Calculated properties

Task: estimate the ωB97M-V/C-PCM//B3LYP-D4 result for the aqueous cleavage of the Si-O bond of Si(OH)2-O in the ring Si(OH)2O(SiH2O)4 (a cluster model of SiO2) by water (3 additional explicit water molecules, pure water, associative mechanism) (remark: this method missed its lab check; the change with temperature is unreliable).
Answer: log10 of the Eyring rate constant per bond (s⁻¹) in pure water at 80 °C -2.1 and log10 of the Eyring rate constant per bond (s⁻¹) in pure water at 160 °C -1.2